Simulation summary

* C18H12BrN5O (P-1): r2SCAN+rVV10 volume 10.4 Å³/atom
* V6Cr5Ni (Immm): DFT (r2SCAN) mean Bader basin volume (V) 11.2 Å³, mean Bader basin volume (Cr) 13.7 Å³, mean Bader basin volume (Ni) 15.3 Å³
* SrCuP2 (Fmm2): DFT (r2SCAN) mean Bader charge (Sr) 1.42 e, mean Bader charge (Cu) 0.25 e, mean Bader charge (P) -0.83 e
* La6Bi3As2Te (C2/m): r2SCAN+rVV10 elastic constant (C44) 62.1 GPa, elastic constant (C55) 28.6 GPa, elastic constant (C66) 25.3 GPa, elastic constant (C15) 17.3 GPa, elastic constant (C25) -9.1 GPa, elastic constant (C35) -7.3 GPa
* Ba2Cu3AgAs4 (P-4m2): DFT (r2SCAN) electrons per atom (filled shells, As 4s) 1.8, band centre from the Fermi level (filled shells, As 4s) -10.73 eV, electrons per atom (filled shells, As 4p) 4.2, band centre from the Fermi level (filled shells, As 4p) -2.84 eV
* Ac3Al4Si6 (P-3m1): DFT (r2SCAN) plasma frequency 3.94 eV, rms Fermi velocity 6.57 ×10⁵ m/s, resistivity times mean free path 22.5 ×10⁻¹⁶ Ω m², lowest plasma frequency 1.01 eV, highest plasma frequency 4.77 eV, resistivity times mean free path along best axis 15.5 ×10⁻¹⁶ Ω m²
* ZrCoRhSi2 (I-4m2): DFT (r2SCAN) (remark: metallic, and in good metals electrons carry most of the heat) bulk over shear modulus 1.67, longitudinal sound speed 6.71 km/s, transverse sound speed 3.87 km/s, mean sound speed 4.30 km/s, Debye temperature 526 K, minimum lattice thermal conductivity 1.4 W/(m K)
* Na3AgCl4 (I4/mmm): r2SCAN shifted to the HSE06 gap refractive index at long wavelengths 1.69, electronic permittivity 2.86, refractive index at 589 nm 1.72, birefringence at long wavelengths 0.018, birefringence at 589 nm 0.022, Abbe number 40
* HfZr2Ag (P4/mmm): DFT (r2SCAN) (remark: metallic, and in good metals electrons carry most of the heat) electronic thermal conductivity by Wiedemann Franz at 300 K 19 W/(m K), bulk over shear modulus 2.12, longitudinal sound speed 4.35 km/s, transverse sound speed 2.34 km/s, mean sound speed 2.62 km/s, Debye temperature 281 K, minimum lattice thermal conductivity 0.65 W/(m K)
* NiCuIn4 (I4/mcm): DFT (r2SCAN) colour CIELAB (L*) 85, colour CIELAB (a*) 4, colour CIELAB (b*) -1, colour CIELAB (C*) 4
* Mg2Pt9Ga (P4/mmm): DFT (r2SCAN) formation energy -0.57 eV/atom
* Fe2VTe4 (C2/m): DFT (r2SCAN) electrons per atom (filled shells, Te 5p) 4.5, band centre from the Fermi level (filled shells, Te 5p) -3.20 eV
* MgPdAu (Cm): DFT (r2SCAN) (remark: metallic, and in good metals electrons carry most of the heat) bulk over shear modulus 2.58, longitudinal sound speed 4.12 km/s, transverse sound speed 2.08 km/s, mean sound speed 2.33 km/s, Debye temperature 274 K, minimum lattice thermal conductivity 0.72 W/(m K)
* TbMoO4Cl (C2/m): DFT (r2SCAN) (remark: 4f levels left out) gap slope with pressure 4.9 meV/GPa, theoretical gap slope with log volume -0.39 eV, theoretical least direct gap slope with log volume -1.05 eV, hydrostatic bulk modulus 79.4 GPa
* KBN2H6 (P21): r2SCAN+rVV10 bulk over shear modulus 1.79, longitudinal sound speed 4.55 km/s, transverse sound speed 2.58 km/s, mean sound speed 2.87 km/s, Debye temperature 408 K, minimum lattice thermal conductivity 1.2 W/(m K)
* NpBrCl2 (Cc): r2SCAN+rVV10 shifted to the HSE06 gap refractive index at long wavelengths 1.83, electronic permittivity 3.35, refractive index at 589 nm 1.88, birefringence at long wavelengths 0.120, birefringence at 589 nm 0.153, Abbe number 21
* Sr3MnTa2O9 (P-3m1): hybrid DFT (HSE06) theoretical band gap 2.93 eV
* BaPbTeO6 (P312): DFT (r2SCAN) gap slope with pressure 46.2 meV/GPa, theoretical gap slope with log volume -3.54 eV, theoretical least direct gap slope with log volume -3.42 eV, hydrostatic bulk modulus 76.6 GPa
* CuAu6In (Amm2): DFT (r2SCAN) nearest neighbours (Cu–Au) 2.77 Å, nearest neighbours (Au–In) 2.82 Å
* YRu3Si2 (P6/mmm): DFT (r2SCAN) volume 16.0 Å³/atom
* Y2PdCu (P21/m): DFT (r2SCAN) elastic constant (C44) 32.9 GPa, elastic constant (C55) 23.2 GPa, elastic constant (C66) 34.2 GPa, elastic constant (C15) 0.8 GPa, elastic constant (C25) 1.4 GPa, elastic constant (C35) 4.7 GPa
* K2H7P3O9 (P-1): DFT (r2SCAN) energy above hull 18 meV/atom, cohesive energy 4.20 eV/atom, density 2.04 g/cm³; vs experiment: density = 2 g/cm³ (triclinic, single crystal)
* FeNiPt2 (P4/mmm): DFT (r2SCAN) states at Fermi level with spin-orbit coupling 0.97 per eV per atom, cohesive energy with spin-orbit coupling 5.09 eV/atom
* SrBe2(PO4)2 (P21/c): DFT (r2SCAN) shear modulus 50.7 GPa, Young's modulus 127 GPa, Poisson ratio 0.25, density 3.24 g/cm³, hydrostatic bulk modulus 81.2 GPa, universal anisotropy index 0.62; vs experiment: density = 3.244 g/cm³ (strontiohurlbutite, calculated from X-ray cell, X-ray diffraction)